Calculated properties

Within PBE, Cs3Ag3Sb2 (R-3m, no. 166) is found to have a calculated minimum vertical gap between the valence and conduction bands of 1.45 eV.
Ba2La2MgW2O12 (R-3) was studied in HSE06, where its calculated minimum vertical gap between the valence and conduction bands equals 4.90 eV.
rhombohedral Ba2BiSbO6 was studied in r²SCAN, where its calculated minimum vertical gap between the valence and conduction bands equals 3.32 eV.
Within PBEsol, BaNbO2N (Pmc21) is found to have a calculated minimum vertical gap between the valence and conduction bands of 1.36 eV.
AgCu3TiSe4 (P-43m, no. 215) was studied in HSE06, where its calculated minimum vertical gap between the valence and conduction bands equals 2.36 eV.
Ho2AgBiO6 (R3) was studied in r²SCAN (remark: 4f levels left out), where its calculated minimum vertical gap between the valence and conduction bands equals 1.07 eV.
Within HSE06, Mg2InTe2I3 (P3m1) is found to have a calculated minimum vertical gap between the valence and conduction bands of 1.94 eV.
HgPdCl6 (P-31c) was studied in HSE06, where its calculated minimum vertical gap between the valence and conduction bands equals 1.81 eV.